Simulation summary

Within vdW-DF-cx, the (11-20) Cd2SSe surface in P3m1, no. 156 (8.4 Å thin film) (remark: doubtful: it includes the strain energy of another functional's geometry) is found to have an E_surf of 0.41 J m-2.

Within r2SCAN, Pt_Au in Au2BiSr2 in P4/mbm, no. 127 (1-in-12 replacement) is found to have a unit-cell parameter a of 8.171 Å, a unit cell dimension c of 4.276 Å, an avg. dopant–NN distance of 2.786 Å and a change in cell volume per atom of -0.421 %.

Within r2SCAN, LiMn3Pt4Sn4 in P-43m, no. 215 is found to have a magnetic moment of 1.00 Bohr magnetons per atom.

Within SevenNet-0 (machine-learned potential), Al2InP2Sb in P3m1, no. 156 is found to have an elastic modulus C44 of 18.83 GPa, a Hill-averaged Poisson ratio of 0.343, an empirical-model Hv of 3.219 GPa, a longitudinal sound velocity vl (polycrystalline) of 4.775 km/s, a transverse sound velocity vt of the polycrystalline aggregate of 2.337 km/s and a θD^el of 267.3 K.